DFT results

GFN1-xTB (tight binding) predicts that Sn3Ge3Si2 in Fmm2 has a longitudinal wave velocity of the polycrystalline aggregate of 4.572 km s⁻¹, a transverse wave speed c$_T$ in a polycrystalline solid of 2.264 km s⁻¹ and a Debye temperature from elastic wave velocities of 253.5 K.

PET-MAD-S 1.6 (machine-learned potential) gives monoclinic Cd$_2$Te$_3$Zn in No. 9 a V/N of 32.8 Å3/atom.

GGA-PBE gives the (11-20) surface of θ-TaN in P-6m2 (4.4 Å film) (remark: doubtful: it includes the strain energy of another functional's geometry) a γ$_{surf}$ of 3.19 J m-2.

GGA-PBEsol gives Ni at the Si position in tetragonal GeSiW in No. 129 (1/8 substitution) a substitutional energy of 1.30 eV.

PBE+D3(BJ) gives Sn substituting for Bi in BiTaS4 in P-6m2 (1 in 4) a lattice parameter a of 3.470 Å, a cell length c of 12.01 Å, a mean distance between the dopant and its 6 nearest neighbours of 2.580 Å and a ΔV$_{atom}$/V$_{atom}$ of -1.833 %.

GGA-PBEsol predicts that orthorhombic AsFe$_3$NiP in No. 31 has a density of states within about 0.4 eV of the Fermi energy of 0.840 states/eV per atom, a spin polarization around the Fermi energy of -45.88 %, a maximum spin magnetic moment on a single atom of 1.688 Bohr magnetons and a mixing enthalpy with respect to Pmn21 Fe$_3$NiP$_2$ and Pmn21 Fe$_3$NiAs$_2$ of 5.893 meV atom⁻¹.

HSE06@PBE predicts that delta-Cl$_2$Zn (010) (7.8 Å thick film) has an ionization energy of 8.64 eV.

WC predicts that N substituting for O (site 4 of 6) in SbTiNbO6 in P-1 (8.33% N) has a total spin moment per cell of 1 Bohr magnetons and a maximum spin magnetic moment on a single atom of 0.593 Bohr magnetons.

r2SCAN meta-GGA predicts that triclinic CGeSi$_5$Sn in No. 1 has a lattice parameter a of 3.756 Å, a b-axis lattice constant of 6.564 Å and a cell length c of 6.565 Å.

PET-OMat-S (machine-learned potential) gives tetragonal CrNbP$_2$W$_2$ in No. 99 (remark: without LO-TO splitting) a maximum zone-center phonon frequency (no LO-TO splitting) of 350 cm⁻¹.

GGA-PBE gives a neutral O vacancy defect (site 2 of 4) in monoclinic ordered Hf$_{0.5}$Zr$_{0.5}$O$_2$ in No. 7 (supercell size: 24 atoms) a theoretical max. energy gap near E$_F$ of 2.297 eV and a theoretical HOMO-LUMO energy gap ΔE$_{HL}$ of 1.274 eV.

GGA-PBEsol gives a nanosheet of Hf$_2$S$_6$Sn an ionization energy of 6.49 eV.